First-principles data

We ran ωB97M-V/C-PCM//B3LYP-D4 on the aqueous cleavage of the Si-O bond of SiF3-OSi(OH)3 (a cluster model of SiO2) by H3PO4 with H3O⁺ (3 further explicit waters, etchant at 1 mol/L, its parts already together, associative path) (remark: this method missed its lab check; in ωB97M-V/SMD it lies below a neighboring minimum, so is no barrier from that side) and found that its Gibbs energy of the first transition state relative to the separated reactants (Si-O forms and H transfer, 25 °C) is 38.2 kJ/mol.

We ran PBE0-D3(BJ)/SMD//B3LYP-D4 on the aqueous oxidation of the Cd-Se bond of Cd(OH)(H2O)2-SeH (a cluster model of CdSe) by Br2 (3 further explicit waters, etchant at 1 mol/L, multistep oxidation) (remark: this method missed its lab check; no saddle was found, so a constrained structure stands in for it; includes the metal's uptake of water; the metal may hold too few waters) and found that its Gibbs energy of the first transition state relative to the separated reactants (Se-Br forms, 25 °C) is 6.4 kJ/mol and its Gibbs energy of the third transition state relative to the separated reactants (Se-Br forms, 25 °C) is -75.3 kJ/mol.

When the oxidative attack of aqueous H2O2 on the Si–C bond of the Si(OH)F2-CH3 cluster used to model a low-κ organosilicate (extra explicit H2O: 3, etchant: 1 mol/L, reaction type: multistep oxidation) is calculated with ωB97M-V/C-PCM//B3LYP-D4 (remark: this method missed its lab check; in ωB97M-V/SMD it lies below a neighboring minimum, so is no barrier from that side), the Gibbs energy of the first transition state relative to the separated reactants (Si-O forms and H transfer, 25 °C) is 55.4 kJ/mol.

We ran ωB97M-V/C-PCM//B3LYP-D4 on the Si(SiH3)3-H + HO2⁻ reaction (aqueous Si-H oxidation, cluster model of Si) (multistep oxidation pathway, [etchant] = 1 M, without additional explicit water) (remark: this method missed its lab check; no saddle was found, so a constrained structure stands in for it; in ωB97M-V/SMD it lies below a neighboring minimum, so is no barrier from that side; with so few waters the separated reactants lie too high, so the etchant seems too reactive) and found that its Gibbs energy of the first transition state relative to the separated reactants (Si-O forms, 25 °C) is 5.5 kJ/mol.

We ran ωB97M-V/C-PCM//B3LYP-D4 on HCl attack on a GaCl2(H2O)-NH2 cluster representing GaN with Ga–N bond rupture in aqueous medium (3 extra explicit H2O, [preassociated etchant] = 1 M, via initial coordination of the entering group to the metal) (remark: this method missed its lab check; includes the metal's uptake of water; the metal may hold too few waters) and found that its Gibbs energy of the first transition state relative to the separated reactants (Ga-Cl forms, 25 °C) is -4.8 kJ/mol and its Gibbs energy of the second transition state relative to the separated reactants (Ga-N breaks and H transfer, 25 °C) is 20.6 kJ/mol.

When the aqueous oxidation of the Si-Sb bond of Si(OH)3-SbH2 (a cluster model of antimony-doped silicon) by H2O2 (extra explicit H2O: 3, etchant: 1 mol/L, reaction type: multistep oxidation) is calculated with ωB97M-V/SMD//B3LYP-D4 (remark: this method missed its lab check; in ωB97M-V/SMD it lies below a neighboring minimum, so is no barrier from that side), the Gibbs energy of the first transition state relative to the separated reactants (Si-O forms and H transfer, 25 °C) is 69.1 kJ/mol.

We ran r2SCAN-D4/SMD//B3LYP-D4 on the wet-etch cleavage of the Si–O linkage of the Si cluster SiH2(SiH3)–OH by water in aqueous medium (pure water, 3 explicit water molecules added, via the associative pathway) (remark: this method missed its lab check; in ωB97M-V/SMD it lies below a neighboring minimum, so is no barrier from that side) and found that its Gibbs energy of the first transition state relative to the separated reactants (Si-O forms and 2 H transfers, 25 °C) is 75.1 kJ/mol and its Gibbs energy of the second transition state relative to the separated reactants (Si-O breaks and 2 H transfers, 25 °C) is 75.8 kJ/mol.

We ran LC-ωPBE-D3(BJ)/SMD//B3LYP-D4 on Si–Br bond cleavage by F⁻ in Si(SiH3)3–Br (a cluster model of halogen-etched silicon) in aqueous solution (4 additional explicit H₂O, etchant at 1 mol L⁻¹, associative reaction path) (remark: this method missed its lab check; no saddle was found, so a constrained structure stands in for it) and found that its Gibbs energy of the first transition state relative to the separated reactants (Si-F forms, 25 °C) is 26.3 kJ/mol and its Gibbs energy of the second transition state relative to the separated reactants (Si-Br breaks, 25 °C) is -27.5 kJ/mol.

When Ge(OGeH3)2(GeH3)-GeH3 + HF2⁻ in water, Ge-Ge bond cleavage (cluster model of native-oxide-capped germanium) (with 3 extra water molecules treated explicitly, 1 mol L⁻¹ etchant, direct pathway involving no adduct) is calculated with ωB97M-V/SMD//B3LYP-D4 (remark: this method missed its lab check; no saddle was found, so a constrained structure stands in for it), the Gibbs energy of the first transition state relative to the separated reactants (Ge-F forms and Ge-Ge breaks, 25 °C) is 109.1 kJ/mol.

We ran PBE0-D3(BJ)/SMD//B3LYP-D4 on the aqueous oxidation of the Ga-P bond of Ga(OH)2(H2O)-PH2 (a cluster model of GaP) by Cl2 (3 further explicit waters, etchant at 1 mol/L, multistep oxidation) (remark: this method missed its lab check; no saddle was found, so a constrained structure stands in for it; includes the metal's uptake of water; the metal may hold too few waters) and found that its Gibbs energy of the first transition state relative to the separated reactants (P-Cl forms and Cl-Cl breaks, 25 °C) is -4.0 kJ/mol.

We ran LC-ωPBE-D3(BJ)/SMD//B3LYP-D4 on the Si-N bond-breaking step in wet etching of SiCN (modeled by the SiF3-NHCH3 cluster) by liquid water (pure water, 3 explicit water molecules added, via the associative pathway) (remark: this method missed its lab check; in ωB97M-V/SMD it lies below a neighboring minimum, so is no barrier from that side) and found that its Gibbs energy of the first transition state relative to the separated reactants (Si-O forms, 25 °C) is 26.5 kJ/mol and its Gibbs energy of the third transition state relative to the separated reactants (2 H transfers, 25 °C) is 10.8 kJ/mol.

When the aqueous cleavage of the Ge-Ge bond of Ge(OH)-Ge at a corner of a ten-atom cage cut from germanium and capped with H, as on a (111) face (a cluster model of germanium) by water (pure water, 3 explicit water molecules added, via the associative pathway) is calculated with PBE0-D3(BJ)/SMD//B3LYP-D4 (remark: this method missed its lab check; in ωB97M-V/SMD it lies below a neighboring minimum, so is no barrier from that side), the Gibbs energy of the first transition state relative to the separated reactants (Ge-O forms and 2 H transfers, 25 °C) is 119.1 kJ/mol, the Gibbs energy of the third transition state relative to the separated reactants (H transfer, 25 °C) is 127.8 kJ/mol and the Gibbs energy of the fourth transition state relative to the separated reactants (H transfer, 25 °C) is 130.3 kJ/mol.